- AgGaTeSe in I212121: HSE06 hybrid DFT theoretical band gap 1.33 eV
- Cu16Zn7NiSn8Se24S8 in P1: r2SCAN meta-GGA density 5.43 g/cm³, energy above competing phases 18 meV/atom, cohesive energy 3.41 eV/atom, states at Fermi level 0.00 per eV per atom
- Ir3Al2C in P4132, no spin: r2SCAN meta-GGA density 14.04 g/cm³, cohesive energy 6.16 eV/atom, states at Fermi level 0.307 per eV per atom
- KNa2Sb in Fm-3m: r2SCAN meta-GGA density 2.99 g/cm³, energy above competing phases -6 meV/atom, cohesive energy 1.98 eV/atom
- K4Hf5O12 in P-3m1: r2SCAN+rVV10 density 6.91 g/cm³, energy above competing phases -22 meV/atom, cohesive energy 6.68 eV/atom
- iron arsenic sulfide (FeAsS) in P21/c, (001) slab: HSE06, as a correction to r2SCAN+rVV10 (remark: about 0.4 eV more on a face of like energy) ionisation energy by HSE06 5.52 eV, electron affinity by HSE06 4.21 eV
- YInSe2 in R-3m: r2SCAN+rVV10 volume 28.0 Å³/atom
- MgPd6Sb in Fm-3m, (110) surface: r2SCAN meta-GGA surface energy 1.50 J/m2
- Ca6HfO8 in Fm-3m: r2SCAN meta-GGA magnetic moment 0.00 μB/atom
- B2 zirconium cobalt: r2SCAN meta-GGA largest atomic moment 1.50 μB, magnetisation 0.35 T, size of the spin polarisation at Fermi level 56 %, lead of parallel spins over the best other order 17 meV per magnetic atom
- Fe3Co4Ge in P4/mmm: r2SCAN meta-GGA shear modulus 111 GPa, Young's modulus 281 GPa
- Hf3Cu4Si2 in P-62m, (20-21) slab: r2SCAN meta-GGA work function 4.15 eV
- ScZr in P-6m2: DFT (PBEsol) density 4.95 g/cm³, energy above competing phases 28 meV/atom, states at Fermi level 1.75 per eV per atom
- AuCu3-type UGe3: r2SCAN meta-GGA mean energy of a set of vacancies 0.79 eV
- ZnInAsSe in Pmn21: r2SCAN+rVV10 magnetic moment 0.00 μB/atom
- tetragonal KN3 in I4/mcm: r2SCAN meta-GGA magnetic moment 0.00 μB/atom